First-principles data

gaseous NiClBr, name: bromochloronickel by ωB97X-D3(BJ) → energy of zero-point vibrations 0.056 eV
gaseous LaI2(OH), name: hydroxodiiodolanthanum by ωB97X-D3(BJ) → energy of zero-point vibrations 0.363 eV, lowest harmonic vibrational frequency 22 cm⁻¹, largest harmonic wavenumber 3965 cm⁻¹
gaseous AlClBr2, name: dibromochloroaluminium by ωB97X-D3(BJ) → energy of zero-point vibrations 0.113 eV
gaseous AlMe2(OH)⁻, doublet, anion of: hydroxodimethylaluminium by ωB97X-D3(BJ) (remark: the ion is at best metastable) → energy of zero-point vibrations 2.258 eV
gaseous IrI3, name: iridium triiodide by ωB97X-D3(BJ) (remark: a ground state's spin is unsure) → energy of zero-point vibrations 0.054 eV
gaseous Ru(O)H⁺, triplet, cation of: hydridooxoruthenium by ωB97X-D3(BJ) (remark: a ground state's spin is unsure) → energy of zero-point vibrations 0.242 eV
gaseous InCl3(NH3)⁻, doublet, anion of: amminetrichloroindium by ωB97X-D3(BJ) → energy of zero-point vibrations 1.107 eV, lowest harmonic vibrational frequency 51 cm⁻¹, largest harmonic wavenumber 3649 cm⁻¹
gaseous ScCl2(NCO)⁻, doublet, anion of: dichloro(isocyanato)scandium by ωB97X-D3(BJ) → energy of zero-point vibrations 0.401 eV, lowest harmonic vibrational frequency 29 cm⁻¹, largest harmonic wavenumber 2304 cm⁻¹
gaseous IrO2I⁺, doublet, cation of: iododioxoiridium by ωB97X-D3(BJ) → energy of zero-point vibrations 0.189 eV
gaseous As(SH)2⁺, singlet, cation of: bis(sulfanyl)arsenic by ωB97X-D3(BJ) → energy of zero-point vibrations 0.565 eV, lowest harmonic vibrational frequency 173 cm⁻¹, largest harmonic wavenumber 2716 cm⁻¹
gaseous SbBr2, name: antimony dibromide by ωB97X-D3(BJ) → energy of zero-point vibrations 0.039 eV
gaseous GeMeI, name: iodo(methyl)germanium by ωB97X-D3(BJ) → energy of zero-point vibrations 0.990 eV, lowest harmonic vibrational frequency 102 cm⁻¹, largest harmonic wavenumber 3150 cm⁻¹
gaseous SnMe3(SMe), name: (methanethiolato)trimethyltin by ωB97X-D3(BJ) → energy of zero-point vibrations 4.025 eV
gaseous InMe2(vinyl)⁺, doublet, cation of: dimethyl(vinyl)indium by ωB97X-D3(BJ) → energy of zero-point vibrations 3.031 eV
gaseous ScCl3, name: scandium trichloride by ωB97X-D3(BJ) → energy of zero-point vibrations 0.100 eV
gaseous InF2Br⁺, doublet, cation of: bromodifluoroindium by ωB97X-D3(BJ) → energy of zero-point vibrations 0.115 eV
gaseous Ni(dmamp)2⁻, doublet, anion of: bis(1-dimethylamino-2-methyl-2-propoxo)nickel by ωB97X-D3(BJ) → energy of zero-point vibrations 10.844 eV
gaseous TaCpCl4⁺, doublet, cation of: tetrachloro(cyclopentadienyl)tantalum by ωB97X-D3(BJ) → energy of zero-point vibrations 2.503 eV
gaseous SeCl3⁺, singlet, cation of: selenium trichloride by ωB97X-D3(BJ) → energy of zero-point vibrations 0.122 eV
gaseous SiMe2(NMe2), name: (dimethylamido)dimethylsilicon by ωB97X-D3(BJ) → energy of zero-point vibrations 4.275 eV
gaseous InMe2(NMe2)⁻, doublet, anion of: (dimethylamido)dimethylindium by ωB97X-D3(BJ) → energy of zero-point vibrations 4.068 eV
gaseous MoOClI⁻, doublet, anion of: chloroiodooxomolybdenum by ωB97X-D3(BJ) → energy of zero-point vibrations 0.125 eV
gaseous GaMe3(CO)⁺, doublet, cation of: carbonyltrimethylgallium by ωB97X-D3(BJ) → energy of zero-point vibrations 3.072 eV
gaseous TaCl2Br⁺, doublet, cation of: bromodichlorotantalum by ωB97X-D3(BJ) → energy of zero-point vibrations 0.093 eV
gaseous WF4Cl⁻, triplet, anion of: chlorotetrafluorotungsten by ωB97X-D3(BJ) → energy of zero-point vibrations 0.244 eV, lowest harmonic vibrational frequency 118 cm⁻¹, largest harmonic wavenumber 658 cm⁻¹
gaseous HfH(iPr)3⁻, doublet, anion of: hydridotriisopropylhafnium by ωB97X-D3(BJ) (remark: the ion is at best metastable) → energy of zero-point vibrations 7.567 eV
gaseous BMeF⁻, singlet, anion of: fluoro(methyl)boron by ωB97X-D3(BJ) → energy of zero-point vibrations 1.057 eV, lowest harmonic vibrational frequency 81 cm⁻¹, largest harmonic wavenumber 3120 cm⁻¹
gaseous AsO(OH)⁻, doublet, anion of: hydroxooxoarsenic by ωB97X-D3(BJ) → energy of zero-point vibrations 0.422 eV
gaseous Mo(PF3)2⁺, sextet, cation of: bis(trifluorophosphine)molybdenum by ωB97X-D3(BJ) (remark: a ground state's spin is unsure) → energy of zero-point vibrations 0.569 eV
gaseous TaF5(thf)⁻, doublet, anion of: pentafluoro(tetrahydrofuran)tantalum by ωB97X-D3(BJ) → energy of zero-point vibrations 3.521 eV
gaseous BH(NEt2)⁻, singlet, anion of: (diethylamido)hydridoboron by ωB97X-D3(BJ) (remark: the ion is at best metastable) → energy of zero-point vibrations 4.063 eV
gaseous NF2Br⁺, doublet, cation of: bromodifluoroamine by ωB97X-D3(BJ) → energy of zero-point vibrations 0.261 eV